Computed values

Task: estimate the DFT (r2SCAN) result for BaLa$_2$Te$_4$ (Pnma, No. 62).
Answer: magnetic moment per atom 0.00 μB/atom

Q: What does r2SCAN+rVV10 give for In$_2$SiI$_8$ (C2/m, No. 12)?
A: The magnetic moment per atom is 0.00 μB/atom.

Task: estimate the DFT (r2SCAN) result for Pd$_5$Ga$_3$ (Pbam, No. 55).
Answer: magnetic moment per atom 0.00 μB/atom

Task: estimate the DFT (r2SCAN) result for LuRhO$_3$ perovskite.
Answer: magnetic moment per atom 0.00 μB/atom

Q: What does r2SCAN+U give for GeVO$_4$ (I4$_1$md, No. 109)?
A: The magnetic moment per atom is 0.00 μB/atom.

Q: What does r2SCAN+rVV10 give for ordered LiTe$_{0.5}$S$_{1.5}$ (P2$_1$/c, No. 14)?
A: The magnetic moment per atom is 0.00 μB/atom.

Q: What does vdW-DF3-opt2 give for Th2PI2 (P-3m1)?
A: The magnetic moment per atom is 0.00 μB/atom.

Q: What does r2SCANh give for NaV$_3$O$_7$ (Pnma, No. 62)?
A: The magnetic moment per atom is 0.00 μB/atom.

Q: What does DFT (r2SCAN) give for La$_5$RuPb$_3$ (P6$_3$/mcm, No. 193)?
A: The magnetic moment per atom is 0.00 μB/atom.

Q: What does DFT (r2SCAN) give for Zr8TiNb7C16 (P-1)?
A: The magnetic moment per atom is 0.00 μB/atom.

Task: estimate the DFT (r2SCAN) result for Mn31InN32 (I4/mmm).
Answer: magnetic moment per atom 0.07 μB/atom

Task: estimate the r2SCAN+D4 result for WO$_2$Cl$_2$ (Pmc2$_1$, No. 26).
Answer: magnetic moment per atom 0.00 μB/atom